Formula & Space group & Case & Method & Remark & γ_surf [J/m2] \\
\hline
TaNbMoMn & F-43m & (110) surface, 11.0 Å film & r2SCAN meta-GGA & - & 2.46 \\
Ba2N2F & C2/c & (010) surface, 8.2 Å film & r2SCAN+SOC & doubtful: it includes the strain energy of another functional's geometry & 0.63 \\
cubic InNiPdY & F-43m, no. 216 & (110) surface, 9.3 Å thin film & N12 & doubtful: it includes the strain energy of another functional's geometry & 1.19 \\
tetragonal Zn3RuHf4 & P4/mmm, no. 123 & (110) surface, 6.9 Å thin film & HSE06 hybrid DFT & doubtful: it includes the strain energy of another functional's geometry & 1.96 \\
orthorhombic PdSr2 & Pnma, no. 62 & (001) surface, 14.5 Å thin film & r2SCAN meta-GGA & - & 0.41 \\
rhombohedral AlGaIrCa & R3m, no. 160 & (11-20) surface, 17.1 Å thin film & DFT (PBEsol) & - & 1.37 \\
Ca3Sn & P63/mmc & (0001) surface, 5.6 Å film & PET-MAD-S 1.6 (machine-learned potential) & - & 0.70 \\
MoZn3 & Pm-3m & (111) surface, 6.6 Å film & PET-OMat-S (machine-learned potential) & - & 1.68 \\
tetragonal Pd7ScAs2 & I4/mmm, no. 139 & (100) surface, 8.0 Å thin film & DFT (PBEsol) & - & 1.43 \\
rhombohedral CuPt4 & R-3m, no. 166 & (10-11) surface, 4.7 Å thin film & PET-OMat-S (machine-learned potential) & - & 1.71 \\
hexagonal NiPdCo2 & P-6m2, no. 187 & (11-20) surface, 3.8 Å thin film & EAM (force field) & - & 2.00 \\
hexagonal Pd3Ti3Ge2Si & P-62m, no. 189 & (10-10) surface, 22.6 Å thin film & SevenNet-l3i5 (machine-learned potential) & - & 1.59 \\
tetragonal CuRh & I4_1/amd, no. 141 & (110) surface, 11.7 Å thin film & HSE06 hybrid DFT & doubtful: it includes the strain energy of another functional's geometry & 1.96 \\
Au8Ag3Al2 & Cmmm & (010) surface, 14.9 Å film & DFT-LDA & doubtful: it includes the strain energy of another functional's geometry & 1.50 \\
BaCaZn2Ge2 & P-3m1 & (11-20) surface, 6.5 Å film & r2SCAN meta-GGA & doubtful: it includes the strain energy of another functional's geometry & 0.99 \\
monoclinic BaPt2GeBi & P2_1/m, no. 11 & (100) surface, 4.8 Å thin film & DFT (PBEsol) & - & 0.66 \\
tetragonal Ni3CoSc4 & P4/mmm, no. 123 & (110) surface, 8.8 Å thin film & DFT (PBEsol) & - & 1.53 \\
IrTe5 & C2/m & (010) surface, 8.1 Å film & DFT-LDA & doubtful: it includes the strain energy of another functional's geometry & 0.83 \\
monoclinic Mo2N3 & Cm, no. 8 & (010) surface, 4.3 Å thin film & optB88-vdW & doubtful: it includes the strain energy of another functional's geometry & 2.54 \\
monoclinic CdMgSSe & Pm, no. 6 & (010) surface, 10.4 Å thin film & r2SCAN+SOC & doubtful: it includes the strain energy of another functional's geometry & 0.50 \\
NaN3 & R-3m & (10-10) surface, 7.4 Å film & PET-OMat-S (machine-learned potential) & - & 0.40 \\
NiAs-type BaO & P63/mmc & (11-20) surface, 7.5 Å film & r2SCAN+rVV10 & - & 0.73 \\
CsCl-type CuGd & - & (110) surface, 14.6 Å thin film & r2SCAN meta-GGA & - & 1.02 \\
trigonal NiRu & P3m1, no. 156 & (11-20) surface, 6.6 Å thin film & HISS & doubtful: it includes the strain energy of another functional's geometry & 2.97 \\
rhombohedral Co2Ir3 & R-3m, no. 166 & (10-11) surface, 9.2 Å thin film & DFT (PBEsol) & - & 3.10 \\
hexagonal Sn3Ru2Ti3 & P-62m, no. 189 & (10-10) surface, 18.8 Å thin film & r2SCAN meta-GGA & - & 1.73 \\
tetragonal PdTaTiHf & P4mm, no. 99 & (110) surface, 4.6 Å thin film & MACE-MPA-0 (machine-learned potential) & - & 1.73 \\
monoclinic Cd3SeTe2 & Cc, no. 9 & (010) surface, 20.2 Å thin film & r2SCAN meta-GGA & - & 0.31 \\
cubic IrNaK2H6 & Fm-3m, no. 225 & (110) surface, 5.7 Å thin film & SevenNet-l3i5 (machine-learned potential) & - & 0.22 \\
PdCuAl2 & Fm-3m & (110) surface, 10.6 Å film & HSE06 hybrid DFT & doubtful: it includes the strain energy of another functional's geometry & 1.20 \\
monoclinic Cu2NiRh & C2/m, no. 12 & (010) surface, 7.7 Å thin film & DFT (PBEsol) & - & 2.36 \\
rhombohedral Au6MgBa2Si & R-3m, no. 166 & (11-20) surface, 10.1 Å thin film & SevenNet-0 (machine-learned potential) & - & 0.52 \\